AgBi(CO3)2 (C2/c) by r²SCAN (remark: elastically unstable) -> elastic constant C44 -3.0 GPa, elastic constant C55 32.1 GPa, elastic constant C66 29.4 GPa, elastic constant C15 14.2 GPa, elastic constant C25 8.2 GPa, elastic constant C35 29.8 GPa